DFT-LDA run on TiAuIn (space group F-43m) finished: K0 = 131 GPa
r2SCAN+SOC run on Rh3Pt3Au2Zn4 (space group #139), -2.4% uniaxial strain along [001], other dimensions held finished: electronic density of states near the Fermi level (within about 0.4 eV) = 0.635 states/eV per atom
GGA-PBEsol run on Pd5Pt (space group #65) finished: lowest optical-branch frequency at the BZ center (negative for an imaginary mode) = 121.5 cm^-1
GGA-PBEsol run on ordered SrTe0.8Se0.2 (space group #12) finished: orientationally averaged electronic relative permittivity εr,∞ = 6.087, static refractive index n(0) averaged over directions = 2.467
r²SCAN run on Na2CuAsSe4 (space group #121) finished: lowest optical-branch frequency at the BZ center (negative for an imaginary mode) = 52.24 cm^-1
rVV10 run on SnSO (space group #18), on the lattice of PbSO finished: computed energy gap = 0.00 eV
r²SCAN run on PdSn (space group Pnma) finished: electronic density of states near the Fermi level (within about 0.4 eV) = 0.254 states/eV per atom
rVV10 run on CrIrSe (space group #63), on the lattice of CrIrTe finished: lowest optical-branch frequency at the BZ center (negative for an imaginary mode) = 74.57 cm^-1